- Ni₂Ti [No. 227]: BLYP (remark: doubtful: it includes the strain energy of another functional's geometry) heat of formation -0.32 eV/atom
- Ta₂CN [No. 156]: DFT-r2SCAN heat of formation -0.50 eV/atom
- Co7Ge [Fm-3m]: DFT-PBEsol heat of formation -0.01 eV/atom
- BaPb4Te5 [Immm]: SOGGA (remark: doubtful: it includes the strain energy of another functional's geometry) heat of formation -0.59 eV/atom
- Zn₃Li₄ [No. 166], initial structure: C2/m: WC heat of formation -0.16 eV/atom
- Nd2InNO3 [I4mm]: MACE-MPA-0 (machine-learned potential) heat of formation -2.17 eV/atom
- germanium monosulfide (GeS) [No. 51]: DFT (LDA) heat of formation -0.26 eV/atom; vs expt.: GeS (Pnma): formation enthalpy -69 kJ/mol (298 K)
- TaHfBa₂O₆ [No. 123]: vdW-DF-C09 heat of formation -3.50 eV/atom
- Zr2Pt2GaAl [P-6m2]: PET-OMat-S (machine-learned potential) heat of formation -0.95 eV/atom
- zirconium diiodide (ZrI₂) [No. 164]: DFT (LDA) (remark: doubtful: it includes the strain energy of another functional's geometry) heat of formation -1.45 eV/atom; vs expt.: ZrI2 (phase not stated): formation enthalpy -259.41 kJ/mol, or -0.89619 eV/atom (298 K)
- Au3CuIn2 [P3m1]: optB88-vdW (remark: doubtful: it includes the strain energy of another functional's geometry) heat of formation 0.09 eV/atom
- CoMnGe [No. 107]: DFT-r2SCAN (remark: doubtful: it relaxed to a cell whose proportions differ from the given one's by over 8%) heat of formation -0.09 eV/atom
- lithium persulfide (LiS) [No. 225]: DFT-PBEsol heat of formation -0.55 eV/atom
- SnCo₂Fe [No. 123]: OFR2 (remark: doubtful: it includes the strain energy of another functional's geometry) heat of formation 0.03 eV/atom
- LiGaCl4 [I-4]: PET-MAD-S 1.6 (machine-learned potential) heat of formation -1.62 eV/atom
- Al₆YLu [No. 123]: DFT-PBEsol heat of formation -0.44 eV/atom